Formula	System	Functional	Remark	Shortest distance from the molecule's Hf to an inhibitor's H [Å]	Height of the precursor's Hf above the undisturbed layer's top heavy atom [Å]	Net Bader charge of the adsorbed molecule [e]
amorphous HfO₂ surface with an OH density of 6.7 nm⁻²	(cyclopentadienyl)tris(dimethylamido)hafnium adsorbed on a full inhibitor layer of trimethoxy(phenyl)silane (bound by SiPh(OMe)3 + H* → SiC8H11O2* + CH4O; 2.5 per nm²), less one molecule per cell,, 1.19 nm² cell	r2SCAN+rVV10	one patch of a glass that a learned potential made; the reference layer relaxed to a lower form	3.24	0.1	0.02